Computed values

crystal; space group; system; theory; remark; result
monoclinic hafnium oxide; P21/c, #14; pair made of a Lu substitutional on Hf and a Sn substitutional on Hf (Lu_Hf–Sn_Hf), most stable geometry for each charge state; HSE; "the supercell may bias an open shell's anisotropy; not checked against measurements"; "lowest principal value of the force dipole tensor at defect charge q = +1, Fermi level at the top of the valence band (positive when it dilates the crystal) 3.7 eV; elastic dipole P_mid (intermediate eigenvalue, positive for outward expansion of the crystal), charge +1, E_F = VBM 14.2 eV; P_max(q = +1, E_F = E_VBM), largest eigenvalue of the elastic dipole tensor (positive = expansion) 15.5 eV"
alpha-alumina; -; pair made of a Ca substitutional on Al and Cu at an interstitial site (Ca_Al–Cu_i), most stable geometry for each charge state; HSE; "the supercell may bias an open shell's anisotropy; not checked against measurements"; "lowest principal value of the force dipole tensor at defect charge q = +2, Fermi level at the top of the valence band (positive when it dilates the crystal) 30.2 eV; elastic dipole P_mid (intermediate eigenvalue, positive for outward expansion of the crystal), charge +2, E_F = VBM 32.3 eV; P_max(q = +2, E_F = E_VBM), largest eigenvalue of the elastic dipole tensor (positive = expansion) 57.0 eV"
gallium arsenide (GaAs); -; Fe at an interstitial site (Fe_i), most stable geometry for each charge state; HSE; -; "lowest principal value of the force dipole tensor at defect charge q = +2, Fermi level at the top of the valence band (positive when it dilates the crystal) 7.5 eV; elastic dipole P_mid (intermediate eigenvalue, positive for outward expansion of the crystal), charge +2, E_F = VBM 7.5 eV; P_max(q = +2, E_F = E_VBM), largest eigenvalue of the elastic dipole tensor (positive = expansion) 8.1 eV"
alpha-quartz silica; -; pair made of the Si vacancy and H at an interstitial site (V_Si–H_i), most stable geometry for each charge state; HSE; "depends on the cell's size; not checked against measurements"; "lowest principal value of the force dipole tensor at defect charge q = -1, Fermi level at the top of the valence band (positive when it dilates the crystal) -27.1 eV; elastic dipole P_mid (intermediate eigenvalue, positive for outward expansion of the crystal), charge -1, E_F = VBM -7.4 eV; P_max(q = -1, E_F = E_VBM), largest eigenvalue of the elastic dipole tensor (positive = expansion) 2.7 eV"
beta-gallium oxide; -; pair made of a C substitutional on O and a Hf substitutional on Ga (C_O–Hf_Ga), most stable geometry for each charge state; r²SCAN; "the pair may not be bound; not checked against measurements"; "lowest principal value of the force dipole tensor at defect charge q = +1, Fermi level at the top of the valence band (positive when it dilates the crystal) -0.3 eV; elastic dipole P_mid (intermediate eigenvalue, positive for outward expansion of the crystal), charge +1, E_F = VBM 17.5 eV; P_max(q = +1, E_F = E_VBM), largest eigenvalue of the elastic dipole tensor (positive = expansion) 18.1 eV"
aluminum nitride (AlN); -; pair made of an Y substitutional on Al and a Zn substitutional on Al (Y_Al–Zn_Al), most stable geometry for each charge state; HSE; not checked against measurements; "algebraically smallest eigenvalue of P_ij, the elastic dipole tensor, in the 0 charge state (positive if the crystal expands) 13.8 eV; intermediate eigenvalue of the elastic dipole tensor in charge state 0 (positive for lattice expansion) 23.9 eV; largest eigenvalue of the defect force-dipole tensor at charge 0 (positive when the defect expands the lattice) 25.1 eV"
4H-silicon carbide; -; pair made of antisite C on the Si sublattice and a Ga substitutional on Si (C_Si–Ga_Si), most stable geometry for each charge state; HSE; not checked against measurements; "lowest principal value of the force dipole tensor at defect charge q = -1, Fermi level at the top of the valence band (positive when it dilates the crystal) -10.2 eV; elastic dipole P_mid (intermediate eigenvalue, positive for outward expansion of the crystal), charge -1, E_F = VBM -9.7 eV; P_max(q = -1, E_F = E_VBM), largest eigenvalue of the elastic dipole tensor (positive = expansion) -4.6 eV"
gallium nitride (GaN); -; pair made of a Sc substitutional on Ga and H at an interstitial site (Sc_Ga–H_i), most stable geometry for each charge state; HSE; not checked against measurements; "lowest principal value of the force dipole tensor at defect charge q = -1, Fermi level at the top of the valence band (positive when it dilates the crystal) 9.7 eV; elastic dipole P_mid (intermediate eigenvalue, positive for outward expansion of the crystal), charge -1, E_F = VBM 10.4 eV; P_max(q = -1, E_F = E_VBM), largest eigenvalue of the elastic dipole tensor (positive = expansion) 13.2 eV"